Simulation summary

PBEsol0 predicts that AlAsSiS in No. 156 has a calculated direct band gap of 3.301 eV.
GGA-PBEsol predicts that TaNbCu3Ti3 in P4mm has a bulk modulus B0 of 154 GPa.
HSE gives Sn3InO in No. 221 (-1% biaxial strain in the (001) plane) a DOS near EF (about ±0.2 eV) of 0.387 states/eV per atom, an E_strained − E_unstrained of 1.612 meV atom⁻¹ and an average in-plane stress (tensile positive) of -1.196 GPa.
r²SCAN predicts that MgCd2ZnSe4 in No. 6 (remark: without LO-TO splitting) has a highest optical phonon frequency at Γ of 278 cm⁻¹.
GGA-PBEsol predicts that Rh2CuSi in No. 225 has a DOS near EF (about ±0.2 eV) of 0.378 states/eV per atom and an avg. Fermi velocity vF of 5.298 10⁵ m/s.
DD-r2SCANH predicts that Na2ScSbSe4 in No. 10 has a calculated E_gap of 2.1 eV.
GGA-PBEsol gives ZnCd3SSe2Te in Amm2 a bulk modulus B0 of 51 GPa.
LDA gives KRbLi2I4 in No. 38 a formation enthalpy of -1.7 eV atom⁻¹.
HSE gives InGaBi2 in P3m1 a lowest zone-center optical phonon frequency (negative if imaginary) of 24.41 cm⁻¹.
r2SCAN+D4 gives β-GaS in No. 194 (+2.25% uniaxial strain along [0001], other dimensions held) an E_strained − E_unstrained of 1.234 meV atom⁻¹ and a uniaxial stress (tension positive) of 0.764 GPa.
GGA-PBEsol gives Cd3BAsO3 in No. 194 a lowest zone-center optical phonon frequency (negative if imaginary) of -243.0 cm⁻¹.
GGA-PBEsol predicts that NaCl-type ScS (-1.5% uniaxial strain along [001]) has a lowest zone-center optical phonon frequency (negative if imaginary) of 321.5 cm⁻¹.
HSEsol+SOC gives ordered Sn0.125Ge0.125Si0.75 in No. 146 a calculated E_gap of 0.0 eV.
GGA-PBEsol predicts that Cu2SnS2Se in No. 44 has a formation enthalpy of -0.3 eV atom⁻¹.
HSE predicts that KNaCdO2 in No. 12 has a volume per atom of 17 A^3/atom.
r²SCAN predicts that TaRhIr2 in No. 123 has a volumetric mass density of 18.90 g/cc, a mean distance to the closest neighbouring atom of 2.745 Å, a lattice constant a of 3.896 Å, a unit-cell edge length c of 3.868 Å and a ⟨d⟩ from the Ir site to its 12 NNs of 2.748 Å.
r²SCAN predicts that KRb3Pt2H4 in No. 115 (-2.4% uniaxial strain along [100]) has a calculated E_gap of 2.1 eV.
r²SCAN gives Ga2AlPTe3 in No. 8 (remark: doubtful) an electron effective mass of 0.29 m₀.
HISS predicts that ZrTa3Nb4 in No. 123 has a volume per atom of 19 A^3/atom.
HSE gives RhSn2 in No. 140 (+2% biaxial strain in the (001) plane) (remark: without LO-TO splitting) a highest optical phonon frequency at Γ of 237 cm⁻¹.
MACE-MPA-0 (machine-learned potential) predicts that stannite Cu2ZnGeSe4 in No. 121 (+1% biaxial strain in the (001) plane) has an E_strained − E_unstrained of 0.904 meV atom⁻¹ and an average in-plane stress (tensile positive) of 0.639 GPa.
LDA predicts that NaLi2GaI4 in No. 139 has a stiffness matrix element C33 of 52.84 GPa, a stiffness matrix element C44 of 8.78 GPa, an ω_max(Γ) of the simulation cell of 170.5 cm⁻¹, a Hill-averaged Poisson ratio of 0.268, a polycrystalline longitudinal elastic wave velocity vl of 3.015 km s⁻¹ and a polycrystalline shear wave velocity of 1.697 km s⁻¹.
LDA gives Zr6ScGa2O3 in No. 12 (remark: doubtful: it includes the strain energy of another functional's geometry) a formation enthalpy of -1.6 eV atom⁻¹.
r²SCAN predicts that Sc3TaN4 in Cmmm has a calculated E_gap of 0.0 eV.